Computed values

Crystal, Space group, Case, Functional, Remark, Result
monoclinic zirconium(IV) oxide, "P2₁/c, no. 14", "Si-for-Zr substitution complexed with a Ge-for-Zr substitution, +1 charge state, S = 1/2, symmetry close to C1", DD-PBE0 on HSE06 geometries, -, net spin magnetization summed over all Ge sites 0.00 electrons; net spin magnetization summed over all O sites 1.02 electrons; net spin magnetization summed over all Si sites 0.00 electrons; net spin magnetization summed over all Zr sites -0.02 electrons
C-type yttrium sesquioxide, -, "N-for-O substitution complexed with a Ge-for-Y substitution, +3 charge state, spin-1/2, at the Y site with 6 O neighbors at an average distance of 2.28 Å, near-C1 symmetry", PBEsol on HSE06 geometries, -, net spin magnetization summed over all Ge sites 0.00 electrons; net spin magnetization summed over all N sites 0.66 electrons; net spin magnetization summed over all O sites 0.32 electrons; net spin magnetization summed over all Y sites 0.02 electrons
hexagonal La2O3, P-3m1, "Ge on La's site next to a vacancy of La, charge -1, spin 1/2, about C1 symmetry", HSE06, this charge is never the stable one, net spin magnetization summed over all Ge sites 0.00 electrons; net spin magnetization summed over all La sites -0.01 electrons; net spin magnetization summed over all O sites 1.01 electrons
rutile germanium(IV) oxide, -, "Ni-for-Ge substitution, charge -1, spin 1/2, about D2h symmetry", PBEsol on HSE06 geometries, -, net spin magnetization summed over all Ge sites 0.03 electrons; net spin magnetization summed over all Ni sites 0.75 electrons; net spin magnetization summed over all O sites 0.22 electrons